{"compound": "HfNbSnS6", "space_group": "P3m1", "system": "Cl-for-S substitution (Cl_S) (site 5 of 6), 1 out of 24", "method": "GGA-PBE", "remark": "doubtful: the average over energy may be far from the value at the Fermi level itself, and can even change the other way", "density of states within about 0.4 eV of the Fermi level [states/eV per atom]": 0.226}
{"compound": "VNbCN", "space_group": "P3m1", "system": "with -1.5% equibiaxial strain applied parallel to (0001)", "method": "r2SCAN meta-GGA", "density of states within about 0.4 eV of the Fermi level [states/eV per atom]": 0.454}
{"compound": "Ta2Nb4C3", "space_group": "C2/m", "system": "neutral Nb vacancy (site 2 of 2), 27-atom cell", "method": "GGA-PBE", "density of states within about 0.4 eV of the Fermi level [states/eV per atom]": 0.523}
{"compound": "CoSe", "space_group": "P-3m1", "system": "Fe-for-Co substitution (Fe_Co), 1 out of 18", "method": "GGA-PBEsol", "remark": "doubtful", "density of states within about 0.4 eV of the Fermi level [states/eV per atom]": 0.929}
{"compound": "InAlNSb", "space_group": "R3m", "system": "C-for-N substitution (C_N), 1 out of 7", "method": "DFT-LDA", "remark": "doubtful", "density of states within about 0.4 eV of the Fermi level [states/eV per atom]": 0.229}
{"compound": "BaHfAl4", "space_group": "R3m", "system": "neutral Hf vacancy, under +1% of biaxial strain in the (111) plane, 24-atom cell", "method": "r2SCAN meta-GGA", "density of states within about 0.4 eV of the Fermi level [states/eV per atom]": 0.583}
{"compound": "NiTi2", "space_group": "Fm-3m", "system": "neutral B interstitial (B_i), 24-atom simulation cell", "method": "GGA-PBEsol", "remark": "doubtful", "density of states within about 0.4 eV of the Fermi level [states/eV per atom]": 1.370, "net spin moment of the cell [μB]": 5.474, "largest spin moment on one atom [μB]": 0.454}
{"compound": "TaWC2", "space_group": "Pmm2", "system": "neutral vacancy on the Ta sublattice (V_Ta), 32-atom simulation cell", "method": "r2SCAN meta-GGA", "density of states within about 0.4 eV of the Fermi level [states/eV per atom]": 0.417}
{"compound": "CoNi3Al4", "space_group": "P4/mmm", "system": "Mn substituting for Co, 1 in 4", "method": "GGA-PBEsol", "density of states within about 0.4 eV of the Fermi level [states/eV per atom]": 0.504}
{"compound": "Ti2MnCo", "space_group": "Fm-3m", "method": "RPBE", "density of states within about 0.4 eV of the Fermi level [states/eV per atom]": 0.543}
{"compound": "ordered InP0.5Sb0.5", "space_group": "R3m", "system": "Se-for-Sb substitution (Se_Sb), 1 out of 7", "method": "GGA-PBEsol", "density of states within about 0.4 eV of the Fermi level [states/eV per atom]": 0.151}
{"compound": "Ti2ZrN3", "space_group": "I4/mmm", "method": "r2SCAN meta-GGA", "density of states within about 0.4 eV of the Fermi level [states/eV per atom]": 0.397}
{"compound": "Pt2SiGe", "space_group": "Pmc21", "method": "r2SCAN meta-GGA", "density of states within about 0.4 eV of the Fermi level [states/eV per atom]": 0.245}
{"compound": "hexagonal Ni3Sn", "system": "As-for-Sn substitution (As_Sn), 1 out of 6", "method": "r2SCAN meta-GGA", "density of states within about 0.4 eV of the Fermi level [states/eV per atom]": 0.744}
{"compound": "ordered W0.5Mo0.5Te2", "space_group": "P2_1/m", "system": "Sb-for-Te substitution (Sb_Te) (site 4 of 4), 12.5% Sb-doped", "method": "DFT-LDA", "density of states within about 0.4 eV of the Fermi level [states/eV per atom]": 0.347}
{"compound": "ordered Si0.5Ge0.125Sn0.375", "space_group": "R3m", "method": "GGA-PBE", "density of states within about 0.4 eV of the Fermi level [states/eV per atom]": 0.049}
{"compound": "MgSe2", "space_group": "P6_3/mmc", "system": "P-for-Se substitution (P_Se), 1 out of 16", "method": "rSCAN", "density of states within about 0.4 eV of the Fermi level [states/eV per atom]": 0.213}
{"compound": "IrPdSi2", "space_group": "Pmn2_1", "system": "(100) surface, t_film = 5.2 Å", "method": "DFT-LDA", "density of states within about 0.4 eV of the Fermi level [states/eV per atom]": 0.382}
{"compound": "IrAgCuAl9", "space_group": "P4mm", "system": "neutral C interstitial, 24-atom cell", "method": "GGA-PBEsol", "density of states within about 0.4 eV of the Fermi level [states/eV per atom]": 0.338}
{"compound": "CrCTe", "space_group": "Pmn21", "method": "GGA-PBE", "density of states within about 0.4 eV of the Fermi level [states/eV per atom]": 0.403, "spin polarisation near the Fermi level [%]": 50.80, "largest spin moment on one atom [μB]": 2.005}
{"compound": "HfTiBN", "space_group": "R3m", "method": "GGA-PBE", "density of states within about 0.4 eV of the Fermi level [states/eV per atom]": 0.245}
{"compound": "TaNb4N5", "space_group": "P-6m2", "method": "GGA-PBEsol", "density of states within about 0.4 eV of the Fermi level [states/eV per atom]": 0.149}
{"compound": "GeSb2Se2Te2", "space_group": "R-3m", "system": "P-for-Se substitution (P_Se), 1 out of 8", "method": "optB88-vdW", "density of states within about 0.4 eV of the Fermi level [states/eV per atom]": 0.311}
{"compound": "BaAlGe", "space_group": "P-6m2", "system": "+2.25% biaxial strain in the (0001) plane, indexed on the ordered cell", "method": "GGA-PBE", "density of states within about 0.4 eV of the Fermi level [states/eV per atom]": 0.551}